Computed values

Task: estimate the r2SCAN+rVV10 result for ZnSb in P21/c.
Answer: hole effective mass at 5 degrees from the crystallographic a direction 0.088 mₑ, hole effective mass along b 0.78 mₑ and effective mass of holes at 5° to the ab-plane normal 0.85 mₑ
Measurements on ZnSb (orthorhombic, Pbca) find a hole mass of 0.53 m_e.